Computed values

We ran DFT (PBE) on substitutional Sb on the Sn site (SbSn) (next to 1 Ge and 3 Si) in ordered Sn₀.₅Ge₀.₁₂₅Si₀.₃₇₅ in Pm, No. 6 (dopant: Sb, 6.25%) (remark: doubtful) and found that its density of states within about 0.4 eV of the Fermi level is 0.169 states/eV per atom.
When AuAgSb in P4/nmm, No. 129 is calculated with DFT (PBEsol), the density of states within about 0.4 eV of the Fermi level is 0.302 states/eV per atom.